Computed values

| Crystal | System | Theory | Remark | Result |
|---|---|---|---|---|
| SOCl₂ on unpassivated CoSi₂(111), Si-Co-Si trilayer-terminated | coverage 0.91 per nm², intact | r2SCAN+rVV10 | at best metastable, as a reacted form is lower in r2SCAN+rVV10 | net Bader charge on the adsorbate -0.35 e; work function change on adsorption 0.31 eV |
| TaI adsorbed on the N-terminated (101̄1) surface of ε-TaN | - | rev-vdW-DF2 | - | net Bader charge on the adsorbate 0.68 e; work function change on adsorption (one adsorbate per 1.12 nm²) 0.41 eV; highest harmonic wavenumber of the adsorbate 226 cm-1 |
| atomic H adsorbed on Ir(111) precovered with 2.5 (EtCp) per nm² | 1.61 nm² cell | rev-vdW-DF2 | - | net Bader charge on the adsorbate -0.13 e; work function change on adsorption 0.05 eV; highest harmonic wavenumber of the adsorbate 2085 cm-1 |
| atomic F adsorbed on bare NiSi(010), in the setting Pnma, whose b is the shortest axis | coverage 0.89 per nm² | r2SCAN+rVV10 | the thin slab distorts; the surface is metastable, as it has a lower form | net Bader charge on the adsorbate -0.89 e; work function change on adsorption 0.16 eV; magnitude of the adsorbate's Hirshfeld spin moment 0.00 μB |
| CH₃C(CH)N on the (321) surface of molybdenum | - | rev-vdW-DF2 | - | net Bader charge on the adsorbate -1.35 e; work function change on adsorption (one adsorbate per 1.11 nm²) -0.31 eV; highest harmonic wavenumber of the adsorbate 3042 cm-1 |
| N₂H₄/AlN(101̄0) adsorption system with a bare substrate | coverage 1.08 per nm², intact | r2SCAN+rVV10 | - | net Bader charge on the adsorbate -0.12 e; vacuum level shift on adsorption -1.38 eV |
| Ru(cyclo[CCHCHCHCHCH])(chd) adsorbed on Ru(10-11) | chd: 1,3-cyclohexadiene | rev-vdW-DF2 | - | net Bader charge on the adsorbate -0.44 e; work function change on adsorption (one adsorbate per 1.59 nm²) -0.95 eV; highest harmonic wavenumber of the adsorbate 3087 cm-1 |
| Ti(cyclo[CCHCHCHCH])Cp adsorbed on Si-terminated C54-TiSi2(111) | - | rev-vdW-DF2 | - | net Bader charge on the adsorbate -0.27 e; work function change on adsorption (one adsorbate per 1.82 nm²) -0.74 eV; highest harmonic wavenumber of the adsorbate 3156 cm-1 |
| Co(acac)2 adsorbed on Al/Co-terminated CoAl(110) precovered with 4.4 C2H5 per nm² | 1.6 nm² cell, acac: acetylacetonate | rev-vdW-DF2 | - | net Bader charge on the adsorbate -0.12 e; work function change on adsorption 0.23 eV; highest harmonic wavenumber of the adsorbate 3135 cm-1 |
| HCOOH adsorbed on amorphous Si2N2O with 1.7 NH2, 3.4 OH and 3.4 NH per nm² | coverage 0.85 per nm², intact | r2SCAN+rVV10 | one small patch, and a learned potential made the glass; the surface is metastable, as it has a lower form | net Bader charge on the adsorbate -0.07 e; vacuum level shift on adsorption 0.12 eV |
| cyclic CH₂CH₂CH₂CH₂CH₂CH adsorbed on the W(110) surface | - | rev-vdW-DF2 | - | net Bader charge on the adsorbate -0.45 e; work function change on adsorption (one adsorbate per 1.14 nm²) -0.75 eV; highest harmonic wavenumber of the adsorbate 2972 cm-1 |
| Ru(CH3C(O)CC(CH3)O)(acac)2 adsorbed on Al-terminated RuAl(100) | acac: acetylacetonate | rev-vdW-DF2 | close to its periodic image, so may depend on the cell's size | net Bader charge on the adsorbate -4.83 e; work function change on adsorption (one adsorbate per 1.61 nm²) -0.04 eV; highest harmonic wavenumber of the adsorbate 3077 cm-1 |